Simulation summary

cubic Lu3HgN (No. 221) / DFT-r2SCAN / formation energy from the elements: -1.10 eV/atom
CaBiO2Cl (P21/m) / r2SCAN+rVV10 / formation energy from the elements: -2.27 eV/atom
MnF2 (P-31m) / r2SCAN+U+rVV10 / formation energy from the elements: -2.91 eV/atom [experiment: MnF2 (P42/mnm): formation enthalpy -190 kcal/mol (298 K)]
monoclinic FeTaO4 (No. 12) / DFT-r2SCAN / formation energy from the elements: -2.50 eV/atom
trigonal La3Os2Cu2Br2 (No. 156) / DFT-PBE / formation energy from the elements: -0.69 eV/atom
NaLa2OsO6 (P21/c) / DFT-r2SCAN / formation energy from the elements: -2.65 eV/atom
VO (R-3m) / r2SCAN+U / formation energy from the elements: -2.09 eV/atom [experiment: VO (face-centred cubic, Fm-3m): formation enthalpy -431.8 kJ/mol (298 K)]
trigonal LiTlTeCl6 (No. 149) / r2SCAN+rVV10 / formation energy from the elements: -1.17 eV/atom
hexagonal Cs3Zn4Sb5O18 (No. 190) / r2SCAN+rVV10 / formation energy from the elements: -1.70 eV/atom
LiMgAlH6 (P42nm) / DFT-r2SCAN / formation energy from the elements: -0.24 eV/atom [experiment: LiMgAlH6 (P321): formation enthalpy -186.4 kJ/mol]
Y6CoI10 (P-1) / r2SCAN+U+rVV10 / formation energy from the elements: -1.32 eV/atom
monoclinic CrRh2VO6 (No. 4) / r2SCAN+U / formation energy from the elements: -1.69 eV/atom